TlMnAsI6 [P312], neutral I vacancy, 27-atom cell, from the pure elements / DFT-LDA (remark: doubtful: it includes the strain energy of another functional's geometry) / formation energy E_f: 2.50 eV